r²SCAN gives Zn2In2NbN5 (space group P21, No. 4) a volume of 13.7 Å³ per atom. HSE predicts that ordered AlAs0.5P0.5 (space group P-4m2, No. 115) has a computed band gap of 1.91 eV. r²SCAN gives AlMo3N5 (space group C2/m, No. 12) an energy of formation of -0.74 eV per atom. r²SCANh predicts that LiRhS2 (space group P3m1, No. 156) has a computed least direct gap of 2.21 eV, a density of 4.26 g/cm³ and an energy above competing phases of 62 meV/atom. HSE gives LuAlB2O6 (space group C2/c, No. 15) a bulk modulus in HSE06 of 230 GPa, a shear modulus in HSE06 of 151 GPa and a Young's modulus in HSE06 of 373 GPa. r²SCAN+rVV10 gives PbSnSe2 (space group R-3m, No. 166) a net moment of 0.00 μB per atom. r²SCAN gives a (301) slab of FeNi2Ge3 (space group Pnma, No. 62) a work function of 4.85 eV. r²SCAN+rVV10 predicts that BiAl2Se5 (space group C2/c) has an energy of formation of -0.69 eV per atom. r²SCAN+U gives NiTe2O5 (space group Pnma, No. 62) an energy of formation of -1.20 eV per atom. r²SCAN+U predicts that a (0001) slab of Ba8Mn3Os4WO24 (space group R-3m, No. 166) (another cut) (remark: may be polar) has a surface energy of 1.29 J/m². r²SCAN+rVV10 predicts that VMoS4F (space group P-1, No. 2) has a largest atomic moment of 0.90 μB, a magnetisation of 0.00 T, a size of the spin polarisation at Fermi level of 0.00 % and a lead of parallel spins over the best other order of -75 meV per magnetic atom. r²SCAN+rVV10 predicts that a (201) slab of TaOI2Cl (space group C2/m, No. 12) has a surface energy of 0.17 J/m². r²SCAN gives the (10-11) surface of Y2O2(CN2) (space group P-3m1) a surface energy of 0.76 J/m². r²SCAN+U gives Cu7PdO6 (space group C2/m, No. 12) a density of 6.28 g/cm³. r²SCAN predicts that NiAs-type nickel(II) telluride (space group P63/mmc, No. 194) has a computed band gap of 0.00 eV. r²SCAN gives MgTcCN (space group R3m, No. 160) a bulk modulus of 244 GPa. r²SCAN+rVV10 predicts that Y3BiO6 (space group P1) has a net moment of 0.00 μB per atom. r²SCAN gives CoNi5Si3 (space group Amm2, No. 38) a density of 7.55 g/cm³, an energy above competing phases of 21 meV/atom, a cohesive energy of 5.14 eV/atom and a states at Fermi level of 0.34 per eV per atom. r²SCAN+U predicts that manganese(II) oxide (space group Pa-3, No. 205) has a net moment of 0.00 μB per atom. r²SCAN predicts that MnFe2S4 (space group I-4, No. 82) has an energy of formation of -0.67 eV per atom. r²SCANh gives ZnZrN2 (space group R-3m, No. 166) a net moment of 0.00 μB per atom. r²SCAN+U predicts that Mn2FeF6 (space group P42/mnm, No. 136) has a largest atomic moment of 4.24 μB, a magnetisation of 0.00 T and a lead of parallel spins over the best other order of -20 meV per magnetic atom. a fit to the RPA's screening (on r²SCAN's bands) predicts that Mg3MoN4 (space group Pmn21, No. 31) has an inverse range of the screening of 1.33 Å⁻¹. r²SCAN predicts that a (112) slab of Mn5FeGe2 (space group P-4m2, No. 115) has a surface energy of 1.35 J/m².